Computed values

harmonic transition-state theory on rev-vdW-DF2 gives the elementary step Al(CH3)3F* + * → Al(CH3)2F* + CH3* on Al-terminated Al3Ta(110) (remark: this method missed its lab check on barriers) a decadic logarithm of the forward rate coefficient in s⁻¹ at 200 °C of 8.9, a decadic logarithm of the forward rate coefficient in s⁻¹ at 300 °C of 9.4, a decadic logarithm of the forward rate coefficient in s⁻¹ at 400 °C of 9.8 and a lg(k_rev/s⁻¹) at 300 °C, site-normalised, unit coverages of 6.1.
LAK on r2SCAN geometries gives an O atom (bonded to 2 Ga and 1 Zn at 1.82 to 1.99 Å) in amorphous In-Ga-Zn oxide (In:Ga:Zn = 1:1:2) (defect-free, quenched sample 2) (remark: such values missed their lab check; a learned potential made the glass) a ¹⁷O quadrupole coupling C_Q (eQV_zz/h) of 5.15 MHz.
r2SCAN+rVV10 on rescaled r2SCAN geometries predicts that interstitial Cl in Ir in Fm-3m (under 1 bar each of HCl and H2, if no compound forms) (remark: not checked against measurements; the small cell strains the interstitial, raising its energy) has a log₁₀ solubility of Cl (Cl/host atomic ratio) at 100 °C of -130.1, a log₁₀ solubility of Cl (Cl/host atomic ratio) at 400 °C of -74.6 and a log₁₀ solubility of Cl (Cl/host atomic ratio) at 800 °C of -48.8.
ωB97X-D3(BJ) gives gaseous Pt(CO)2(PF3) (name: dicarbonyl(trifluorophosphine)platinum) a central atom–ligand distance d(Pt–C) of 1.950 Å, a platinum–phosphorus distance of 2.209 Å, a ∠C–Pt–C of 125 deg, a smallest C–Pt–P valence angle of 117 deg and a widest angle at platinum between Pt–C and Pt–P bonds of 118 deg.